Simulation summary

Task: estimate the HSE06 result for ordered TaW$_{0.5}$Mo$_{0.5}$Se$_{4}$ in #1.
Answer: DOS within ~0.4 eV of E$_{F}$ 0.339 states/eV per atom

Q: What does PBEsol give for a (010) slab of Cs$_{2}$PdS$_{2}$ in #36 (12.5 Å film)?
A: The electron affinity is 2.08 eV.

Q: What does r2SCAN give for the (001) surface of Pb2CdS3 in Immm (6.1 Å film)?
A: The surface energy per unit area is 0.58 J m⁻².

Task: estimate the MS-PBEl result for a Zr$_{La}$ center in LaTiPO in #129 (1 in 8).
Answer: DOS within ~0.4 eV of E$_{F}$ 0.472 states/eV per atom